{"formula": "W2C", "sg": "P-31m", "case": "V_C–O complex, most stable of the nonequivalent C vacancy sites", "xc": "PBEsol on rescaled r²SCAN geometries", "remark": "not checked against measurements; includes the vacancy's move to another kind of site", "log10 of the vacancy-to-host-atom ratio at which half of the oxygen is trapped at 100 °C": -11.5, "log10 of the vacancy-to-host-atom ratio at which half of the oxygen is trapped at 400 °C": -6.6, "log10 of the vacancy-to-host-atom ratio at which half of the oxygen is trapped at 800 °C": -4.3}